monoclinic HfO₂, Bi_{Hf}, charge +1, atom: O with 1 Bi at 2.14 Å and 3 Hf at 2.19 to 2.28 Å, 2.1 Å from the defect by r2SCAN meta-GGA => Bader charge of O (ground state) -1.25 e, change in the Bader charge of O (from the perfect crystal) 0.10 e